Relaxed structures from a DFT study of In on Al's site at the Al core of the 90° Shockley partial in AlAs (F-43m)

They can include metastable forms and reference structures, such as a clean host or a free molecule. Learned potentials proposed many of the starting structures, and made any amorphous part.

The defect in the dipole's cell (Al287As288In, charge +2), relaxed in r2SCAN:
576
Lattice="19.6482 -19.728 0.0167 22.0094 19.728 -0.0284 0 0 16.0645" pbc="T T T"
As 20.439 -16.855 0.013
Al 22.734 -16.02 0.018
As 15.68 -13.562 0.014
As 22.631 -13.56 0.011
Al 18.006 -12.738 0.014
As 10.988 -10.274 0.025
As 17.977 -10.273 0.009
Al 20.3 -9.454 0.006
As 20.341 -6.99 0.003
As 27.226 -6.99 0.001
Al 22.66 -6.161 0.001
Al 29.537 -6.21 0.022
Al 8.617 -6.136 0.018
As 36.28 -3.797 -0.007
As 8.534 -3.668 0.018
As 29.605 -3.744 0.017
Al 3.821 -2.865 0.015
As 18.565 -0.432 -0.006
Al 1.111 0.418 0.017
Al 8.007 0.422 0.023
As 35.475 2.829 0.011
As 21.188 2.877 -0.009
Al 23.525 3.719 -0.009
Al 37.801 3.704 -0.011
As 30.65 6.114 0.04
As 16.731 6.19 -0.001
As 23.632 6.175 -0.002
Al 19.043 6.996 -0.004
Al 25.965 6.991 0.005
Al 32.988 6.964 0.006
As 12.155 9.433 -0.01
As 19.06 9.447 0.005
As 26 9.455 0.002
Al 14.458 10.226 0.027
Al 21.365 10.28 -0.004
Al 28.329 10.277 0.014
As 21.325 12.74 -0.007
As 28.305 12.747 -0.003
Al 16.723 13.485 -0.003
Al 23.633 13.566 -0.01
As 23.52 16.026 -0.021
Al 18.887 16.828 -0.021
As 3.459 -0.417 0.078
Al 30.636 3.633 0.1
As 14.431 12.668 0.074
Al 31.923 -3.017 0.231
As 32.48 -0.61 0.745
As 34.781 -0.618 1.751
As 12.232 -3.609 1.886
As 28.852 -0.472 1.94
Al 24.374 0.432 1.93
In 11.067 0.613 1.869
As 16.98 -16.846 2.015
Al 19.292 -16.016 2.021
As 19.174 -13.559 2.018
As 26.061 -13.518 1.996
Al 14.478 -12.77 2.023
Al 21.483 -12.736 2.017
As 14.475 -10.287 2.018
As 21.451 -10.277 2.012
As 28.331 -10.255 2
Al 16.812 -9.459 2.019
Al 30.649 -9.513 2.01
Al 9.824 -9.419 2.038
Al 23.755 -9.446 2.012
As 30.643 -7.082 2.015
As 16.857 -6.986 2.021
As 23.788 -6.989 2.007
As 9.833 -6.924 2.028
Al 19.196 -6.17 2.011
Al 26.096 -6.178 2.006
Al 12.182 -6.105 1.966
As 5.044 -3.666 2.031
As 19.332 -3.704 2.012
As 26.196 -3.717 1.998
Al 35.152 -3.049 2.018
Al 14.656 -2.883 1.971
Al 21.675 -2.864 1.999
Al 28.503 -2.93 2.015
As 15.098 -0.424 2.028
As 22.019 -0.413 1.98
Al 17.481 0.426 2
Al 39.327 0.431 1.971
As 4.233 2.873 2.005
As 17.734 2.875 1.999
As 24.69 2.88 1.988
As 10.912 3.169 1.978
Al 34.199 3.582 2.022
Al 20.062 3.709 1.998
Al 27.06 3.682 2.001
Al 6.486 3.768 1.977
Al 13.243 3.818 2.038
As 27.138 6.15 2.009
As 34.149 6.078 2.005
As 13.293 6.241 2.004
As 20.167 6.164 2.006
Al 8.696 7.04 1.967
Al 15.606 7 2.017
Al 22.484 7.002 2.006
As 15.611 9.437 2.031
As 29.51 9.442 2.024
As 22.52 9.462 2.007
Al 17.91 10.256 2.014
Al 24.839 10.29 2.008
As 17.87 12.708 2.016
As 24.814 12.756 2.002
Al 20.16 13.548 2.002
Al 27.136 13.592 2.007
As 20.043 16.006 1.988
Al 22.33 16.849 1.985
As 22 19.303 1.986
Al 32.934 -6.304 2.124
Al 7.369 -2.799 2.06
Al 4.667 0.433 2.052
Al 29.484 6.956 2.052
As 7.084 -0.335 2.163
As 31.766 2.782 2.155
As 32.892 -3.869 2.267
Al 31.082 0.413 2.478
As 38.121 -0.425 3.92
Al 27.704 0.419 3.895
Al 35.742 0.416 3.887
As 20.446 -16.853 4.026
Al 22.742 -16.021 4.033
As 15.678 -13.571 4.025
As 22.628 -13.567 4.025
Al 18.004 -12.745 4.024
Al 24.921 -12.735 4.022
As 10.99 -10.285 4.038
As 17.98 -10.282 4.021
As 24.882 -10.286 4.018
Al 20.301 -9.459 4.019
Al 27.18 -9.48 4.013
Al 13.316 -9.421 4.02
As 20.344 -6.997 4.014
As 27.183 -7.044 4.015
As 13.336 -6.928 4.004
Al 29.499 -6.334 4.023
Al 22.66 -6.164 4.012
Al 15.693 -6.135 4.02
Al 8.675 -6.043 4.044
As 29.492 -3.915 4.006
As 36.287 -3.772 4.048
As 15.79 -3.654 4.022
As 22.788 -3.704 4.005
Al 3.799 -2.872 4.029
Al 11.165 -2.892 3.989
Al 18.181 -2.867 4.011
Al 25.106 -2.875 4.001
As 11.878 -0.526 4.024
As 3.468 -0.418 4.013
As 18.521 -0.414 4.039
As 25.401 -0.42 3.97
Al 1.136 0.423 3.997
Al 20.892 0.425 3.998
As 28.212 2.841 4.03
As 14.327 2.891 4.006
As 21.194 2.875 4.001
As 35.454 2.857 4.01
As 7.548 3.024 4.022
Al 16.638 3.709 4.021
Al 23.532 3.712 3.996
Al 37.797 3.696 3.989
As 16.72 6.159 4.023
As 23.642 6.174 4.007
As 9.837 6.305 3.991
Al 12.152 7.037 4.018
Al 19.029 6.981 4.016
Al 25.974 6.999 4.013
Al 32.99 6.951 4.021
As 19.055 9.434 4.018
As 12.151 9.466 4.017
As 26.018 9.47 4.013
Al 14.466 10.217 4.048
Al 21.358 10.273 4.015
Al 28.349 10.308 4.024
As 21.319 12.731 4.01
As 28.353 12.797 4.013
Al 16.725 13.501 4.032
Al 23.625 13.559 4.007
As 23.505 16.018 3.995
Al 18.885 16.85 3.986
As 8.694 -3.521 4.054
Al 14.118 0.449 4.104
Al 9.805 3.886 4.054
As 30.646 6.106 4.083
As 14.45 12.649 4.091
Al 30.622 3.625 4.151
Al 31.703 -3.042 4.269
Al 8.05 0.633 4.284
As 31.19 -0.624 4.803
Al 10.338 0.62 5.516
As 28.878 -0.616 5.776
As 34.811 -0.482 5.928
Al 39.308 0.419 5.937
As 16.959 -16.856 6.026
Al 19.279 -16.028 6.033
As 19.165 -13.569 6.034
As 26.054 -13.514 6.048
Al 14.514 -12.733 6.034
Al 21.475 -12.745 6.034
As 14.492 -10.262 6.024
As 21.442 -10.286 6.029
As 28.329 -10.243 6.03
Al 23.746 -9.456 6.024
Al 30.644 -9.49 6.046
Al 9.826 -9.423 6.047
Al 16.825 -9.447 6.025
As 16.867 -6.98 6.014
As 23.773 -7.002 6.022
As 9.838 -6.929 6.048
Al 19.203 -6.166 6.018
Al 26.081 -6.206 6.024
Al 12.19 -6.11 6.045
As 26.157 -3.756 6.018
As 5.006 -3.705 6.031
As 19.337 -3.704 6.007
Al 28.467 -3.036 6.003
Al 21.677 -2.865 6.01
Al 35.129 -2.945 6.038
Al 7.313 -2.82 6.048
As 22.018 -0.415 5.999
Al 24.346 0.444 5.989
As 4.207 2.876 6.036
As 17.751 2.867 6.021
As 24.672 2.89 6.011
As 10.97 2.96 5.97
Al 20.069 3.703 6.013
Al 27.029 3.705 6.015
Al 13.254 3.761 6.021
As 13.287 6.2 6.009
As 20.173 6.161 6.021
As 27.128 6.167 6.027
As 34.197 6.156 6.028
Al 15.594 6.986 6.035
Al 22.487 6.994 6.017
Al 8.692 7.051 6.013
As 22.518 9.454 6.02
As 29.506 9.456 6.039
Al 17.911 10.244 6.028
Al 24.836 10.276 6.021
As 17.879 12.692 6.028
As 24.8 12.738 6.014
Al 20.162 13.555 6.016
Al 27.119 13.565 6.017
As 20.043 16.017 5.998
Al 22.332 16.856 6.001
As 22.016 19.315 5.973
As 30.641 -7.055 6.052
Al 32.944 -6.294 6.111
As 12.255 -3.624 6.068
Al 14.663 -2.815 6.063
As 6.764 -0.41 6.106
Al 4.481 0.418 6.067
Al 17.401 0.422 6.074
Al 34.277 3.692 6.053
Al 6.466 3.768 6.055
Al 29.472 6.978 6.066
As 15.609 9.428 6.053
As 32.91 -3.856 6.197
As 15.028 -0.364 6.196
As 31.944 2.833 6.174
Al 32.598 0.455 6.49
As 10.184 -0.421 7.762
As 25.556 -0.412 7.939
Al 27.942 0.424 7.909
Al 35.969 0.396 7.888
As 20.428 -16.857 8.046
As 15.681 -13.564 8.046
As 22.626 -13.56 8.045
Al 18.006 -12.739 8.044
Al 24.909 -12.692 8.041
As 17.978 -10.275 8.037
As 24.892 -10.243 8.036
Al 13.326 -9.451 8.04
Al 20.3 -9.454 8.036
Al 27.196 -9.433 8.035
As 13.374 -6.978 8.025
As 20.341 -6.989 8.03
As 27.224 -6.983 8.037
Al 15.72 -6.165 8.029
Al 22.659 -6.159 8.03
As 36.281 -3.795 8.025
As 15.857 -3.704 8.021
As 22.792 -3.694 8.021
As 29.605 -3.742 8.049
Al 3.812 -2.867 8.049
Al 18.218 -2.877 8.024
Al 25.115 -2.858 8.018
Al 10.828 -2.808 7.96
As 18.605 -0.435 8.011
As 38.274 -0.435 7.978
Al 1.104 0.416 8.048
Al 20.918 0.428 8.003
As 35.475 2.829 8.044
As 7.619 2.884 8.026
As 21.201 2.878 8.022
As 28.241 2.863 8.002
As 14.41 3.02 8.022
Al 23.531 3.72 8.022
Al 37.802 3.703 8.021
Al 9.865 3.789 7.983
Al 16.695 3.771 8.029
As 9.846 6.228 7.995
As 16.756 6.207 8.038
As 23.636 6.175 8.03
Al 12.15 7.004 8.018
Al 19.055 7.011 8.031
Al 25.966 6.989 8.037
Al 32.988 6.962 8.039
As 12.152 9.437 8.024
As 19.069 9.459 8.038
As 25.999 9.452 8.034
Al 21.37 10.286 8.029
Al 28.326 10.272 8.047
As 21.325 12.744 8.026
As 28.297 12.738 8.031
Al 16.723 13.486 8.03
Al 23.632 13.567 8.024
As 23.513 16.025 8.012
Al 18.889 16.829 8.011
Al 22.72 -16.02 8.053
As 10.989 -10.277 8.059
Al 29.537 -6.208 8.054
Al 8.606 -6.142 8.056
As 8.513 -3.682 8.06
As 3.445 -0.419 8.107
Al 7.899 0.41 8.102
Al 30.635 3.632 8.131
As 30.65 6.113 8.072
Al 14.456 10.227 8.061
As 14.431 12.67 8.107
Al 31.923 -3.016 8.263
Al 13.975 0.624 8.269
As 32.48 -0.61 8.778
Al 11.654 0.622 9.4
As 34.782 -0.617 9.783
As 12.262 -3.588 9.9
As 16.978 -16.847 10.05
As 26.057 -13.519 10.03
As 21.448 -10.276 10.044
As 28.33 -10.259 10.032
Al 16.814 -9.463 10.048
Al 30.646 -9.511 10.042
Al 23.751 -9.443 10.046
As 30.641 -7.08 10.048
As 16.863 -6.993 10.045
As 23.785 -6.985 10.039
Al 19.199 -6.171 10.041
Al 26.092 -6.171 10.039
Al 12.192 -6.08 9.992
As 19.34 -3.707 10.038
As 26.192 -3.711 10.03
Al 21.679 -2.861 10.028
Al 28.501 -2.928 10.047
Al 14.702 -2.83 10.004
As 28.847 -0.469 9.971
As 15.294 -0.433 10.047
As 22.044 -0.412 10.001
Al 17.565 0.416 10.035
Al 24.389 0.434 9.958
Al 39.329 0.43 10.006
As 4.218 2.87 10.039
As 10.968 2.943 9.969
As 17.776 2.872 10.03
As 24.696 2.883 10.021
Al 20.081 3.713 10.033
Al 27.063 3.685 10.033
Al 6.472 3.764 10.003
Al 13.228 3.818 9.994
As 34.149 6.076 10.038
As 13.295 6.246 10.036
As 20.181 6.168 10.038
As 27.141 6.152 10.041
Al 8.698 7.033 9.994
Al 15.605 7.001 10.042
Al 22.491 7.005 10.039
As 22.522 9.464 10.039
Al 17.911 10.26 10.046
Al 24.84 10.289 10.041
As 17.87 12.711 10.049
As 24.81 12.753 10.035
Al 20.16 13.55 10.035
Al 27.13 13.586 10.041
As 20.042 16.007 10.021
Al 22.328 16.849 10.019
As 22.004 19.304 10.026
Al 19.289 -16.016 10.056
As 19.172 -13.559 10.052
Al 14.479 -12.775 10.056
Al 21.48 -12.735 10.051
As 14.479 -10.293 10.052
Al 9.829 -9.412 10.07
As 9.843 -6.917 10.058
As 5.029 -3.677 10.064
Al 35.153 -3.049 10.051
Al 7.35 -2.803 10.098
Al 4.627 0.425 10.1
Al 34.199 3.581 10.055
Al 29.487 6.959 10.084
As 15.613 9.44 10.063
As 29.515 9.445 10.056
Al 32.934 -6.303 10.156
As 7.002 -0.355 10.229
As 31.764 2.782 10.187
As 32.892 -3.868 10.299
Al 31.079 0.413 10.509
As 11.821 -0.396 11.705
Al 27.704 0.42 11.93
Al 35.742 0.416 11.921
Al 27.178 -9.478 12.04
Al 13.317 -9.42 12.049
As 20.343 -6.996 12.048
As 27.181 -7.041 12.046
As 13.342 -6.927 12.026
Al 15.703 -6.151 12.047
Al 22.658 -6.161 12.046
As 29.49 -3.914 12.039
As 15.817 -3.681 12.041
As 22.787 -3.7 12.039
Al 18.202 -2.872 12.041
Al 25.105 -2.871 12.036
Al 11.198 -2.774 11.96
As 25.4 -0.416 12.008
As 38.121 -0.425 11.954
Al 1.133 0.422 12.045
Al 14.104 0.42 11.976
Al 20.959 0.426 12.038
As 14.333 2.878 11.979
As 21.211 2.88 12.04
As 35.453 2.856 12.043
As 7.557 3.015 12.033
Al 16.634 3.704 12.02
Al 23.543 3.717 12.033
Al 37.797 3.695 12.024
Al 9.841 3.821 11.973
As 16.724 6.155 12.046
As 23.649 6.179 12.042
As 9.848 6.257 11.993
Al 12.147 7.036 12.032
Al 19.03 6.981 12.042
Al 25.98 7.003 12.046
As 19.055 9.434 12.049
As 12.147 9.466 12.049
As 26.023 9.475 12.046
Al 21.358 10.273 12.046
As 21.318 12.731 12.043
As 28.362 12.804 12.042
Al 23.624 13.558 12.04
As 23.502 16.016 12.029
Al 18.884 16.85 12.02
As 20.443 -16.853 12.063
Al 22.74 -16.021 12.067
As 15.678 -13.572 12.06
As 22.626 -13.566 12.059
Al 18.004 -12.745 12.058
Al 24.918 -12.734 12.052
As 10.991 -10.283 12.07
As 17.98 -10.282 12.054
As 24.88 -10.284 12.05
Al 20.3 -9.459 12.053
Al 29.498 -6.333 12.055
Al 8.686 -6.023 12.067
As 36.287 -3.772 12.081
As 8.72 -3.5 12.07
Al 3.796 -2.875 12.062
As 3.462 -0.421 12.077
As 18.628 -0.43 12.057
As 28.212 2.843 12.065
As 30.647 6.108 12.116
Al 32.991 6.953 12.053
Al 14.464 10.216 12.077
Al 28.354 10.316 12.055
As 14.449 12.649 12.123
Al 16.724 13.501 12.065
Al 30.623 3.626 12.184
Al 31.702 -3.042 12.301
Al 8.036 0.618 12.292
As 31.188 -0.623 12.835
Al 10.388 0.67 13.339
As 28.877 -0.616 13.81
Al 13.231 3.765 13.947
As 28.332 -10.252 14.049
As 19.342 -3.707 14.047
As 12.256 -3.599 14.048
Al 28.466 -3.036 14.036
Al 21.683 -2.865 14.05
As 34.809 -0.482 13.96
As 15.113 -0.432 14.037
Al 17.493 0.421 14.04
Al 24.356 0.445 14.037
Al 39.305 0.419 13.974
As 17.737 2.872 14.041
As 10.958 2.979 13.967
Al 20.067 3.705 14.043
As 13.287 6.2 14.028
Al 8.7 7.039 14.006
Al 15.594 6.986 14.049
Al 22.487 6.995 14.049
As 24.804 12.74 14.046
Al 20.162 13.553 14.048
Al 27.124 13.567 14.044
As 20.042 16.015 14.032
Al 22.331 16.856 14.035
As 22.011 19.314 14.015
As 16.96 -16.856 14.062
Al 19.28 -16.027 14.068
As 19.164 -13.568 14.069
As 26.06 -13.517 14.074
Al 14.513 -12.731 14.067
Al 21.475 -12.744 14.067
As 14.491 -10.259 14.055
As 21.442 -10.285 14.063
Al 16.826 -9.45 14.061
Al 23.746 -9.455 14.056
Al 30.644 -9.492 14.076
Al 9.828 -9.417 14.077
As 30.64 -7.057 14.085
As 16.868 -6.984 14.051
As 23.772 -7.002 14.056
As 9.842 -6.92 14.072
Al 32.943 -6.295 14.142
Al 19.204 -6.169 14.055
Al 26.081 -6.207 14.056
Al 12.191 -6.094 14.052
As 26.156 -3.756 14.052
As 5.016 -3.702 14.06
Al 14.675 -2.885 14.072
Al 35.128 -2.946 14.07
Al 7.331 -2.83 14.059
As 22.033 -0.416 14.059
Al 4.51 0.421 14.115
As 4.222 2.877 14.065
As 24.676 2.892 14.051
Al 27.032 3.707 14.051
Al 34.276 3.693 14.086
Al 6.483 3.766 14.063
As 20.17 6.162 14.05
As 27.131 6.169 14.061
As 34.196 6.157 14.06
Al 29.474 6.981 14.1
As 15.608 9.426 14.082
As 22.518 9.454 14.053
As 29.509 9.461 14.07
Al 17.91 10.242 14.057
Al 24.837 10.278 14.053
As 17.879 12.69 14.061
As 32.909 -3.856 14.229
As 6.806 -0.418 14.153
As 31.943 2.833 14.207
Al 32.597 0.455 14.521
As 10.411 -0.409 15.667
Al 27.944 0.423 15.946
Al 35.965 0.396 15.921
As 13.364 -6.965 16.048
Al 10.864 -2.839 15.976
As 25.559 -0.415 15.983
As 38.268 -0.436 16.011
Al 20.9 0.427 16.049
As 28.242 2.862 16.036
As 14.311 3.035 16.036
Al 9.838 3.835 15.954
As 9.841 6.26 16.015
Al 12.155 7.001 16.039
Al 24.915 -12.694 16.068
As 24.895 -10.246 16.066
Al 13.323 -9.444 16.069
Al 27.201 -9.441 16.059
Al 15.717 -6.174 16.065
As 15.852 -3.706 16.061
As 22.794 -3.696 16.06
Al 18.218 -2.884 16.059
Al 25.117 -2.86 16.054
Al 14.479 0.664 16.052
As 7.627 2.882 16.051
Al 16.671 3.754 16.051
